First-principles data

Q: What does DFT (r2SCAN) give for a Si dangling bond (backed by three O) near the interface of SiO2 on Si(001) under 1.5% biaxial tension (3.6 Å from interface 2 on the amorphous SiO$_2$ side, E$_F$ at the valence-band top of Si, relative to molecular H$_2$) (remark: one site in one model; not checked against measurements)?
A: The E$_f$ from the H-passivated site, q = +1 is 2.23 eV and the E$_f$ from the H-passivated site, q = 0 is 1.89 eV.

Task: estimate the DFT (r2SCAN) result for a free-standing 0.72 nm thick (100) film of NiAl in Pm-3m (5 atomic layers, both faces Al-terminated, with 6.1 O atoms/nm² adsorbed in an ordered layer on the top face) (remark: not checked against measurements).
Answer: E$_{ads}$ per O atom (vs. ½ O$_2$, negative = exothermic, ZPE excluded) -4.00 eV

Q: What does DFT (r2SCAN) give for an O atom (bonded to 1 In, 2 Ga and 1 Zn; 2.69 Å from the defect) at interstitial H (charge -1; as H on metal; nearest metals Zn at 1.7 Å, In at 1.9 Å, In at 2.8 Å, Zn at 3.0 Å and Zn at 3.2 Å) in amorphous In-Ga-Zn oxide (In:Ga:Zn = 3:1:2) (remark: not checked against measurements; a learned potential made the glass; usually not the lowest form at this charge; includes a lasting rearrangement of the glass; without the cell's charged background, about 0.2 eV higher per unit of positive charge; with the core hole its sign may differ)?
A: The initial-state contribution to the O 1s binding energy shift from the average over O atoms in the defect-free film is 0.26 eV and the initial-state O 1s core-level binding energy shift relative to the same atom in the defect-free structure is -0.14 eV.

Task: estimate the harmonic transition-state theory on RPBE//rev-vdW-DF2 result for F atom transfer from adsorbed CH$_3$F to the Al-terminated RuAl(100) surface, leaving CH$_3$* (remark: a structure isn't fully relaxed).
Answer: log10(k$_1$/s⁻¹), forward step, T = 200 °C 10.1, log10(k$_1$/s⁻¹), forward step, T = 300 °C 10.6, log10(k$_1$/s⁻¹), forward step, T = 400 °C 11.0, log10 of the site-normalized backward rate constant in s⁻¹ at unit coverages, 300 °C -14.3 and log10 of the probability of reaction per surface impingement from the gas at 300 °C -4.8

Task: estimate the transition-state theory on HSE06-D3(BJ)//r2SCAN+rVV10 result for the reaction [C4H9O3P]H* + HfCl4 → [C4H9O3P]HfCl3* + HCl at a full inhibitor layer of butylphosphonic acid (bound by BuPO3H2 + OH* → PC4H10O3* + H2O; 3.4 per nm²) on a-SiO$_2$ slab with 4.1 surface OH per nm² (1.45 nm² surface unit cell, gas-phase pressure of 10 Pa) (remark: not checked against measurements; a chelated product may be lower; an unconfirmed saddle; one patch of a glass that a learned potential made; the separated products may be too high; the slab has a lower form; with estimated vibrations).
Answer: lg(r$_{net}$ / s⁻¹) per site, competing pathways excluded, T = 150 °C 1.7, lg(r$_{net}$ / s⁻¹) per site, competing pathways excluded, T = 250 °C 3.7 and lg(r$_{net}$ / s⁻¹) per site, competing pathways excluded, T = 350 °C 4.1

Q: What does PBE0-D3(BJ) give for the gas-phase reaction SeMe(NH2) → SeMe + NH2 (remark: not checked against measurements)?
A: The BDE at 298 K is 236.6 kJ/mol and the entropy of reaction, ΔS$_{rxn}$ (T = 298 K, P = 1 bar) is 148 J/(mol K).

Task: estimate the rev-vdW-DF2 result for the reaction cyclo[CH(SiCl3)CHCHCHCH]* → cyclo[CH(SiCl2)CHCHCHCH]* + Cl* on Si-terminated hexagonal MoSi2(10-11) (remark: this method missed its lab check; the barrier may be too low, as DFT didn't follow the whole path).
Answer: energy barrier for the surface reaction from the adsorbed initial state 1.45 eV and transition-state energy relative to the gas-phase reactant 0.07 eV

Q: What does PBE0-D3(BJ)//ωB97X-D3(BJ) give for the gas-phase dissociative electron attachment e⁻ + Nb(NH2) → Nb⁻ + NH2 (remark: not checked against measurements; an atom's spin-orbit lowering may be too small)?
A: The thermochemical onset at 0 K is 3.30 eV.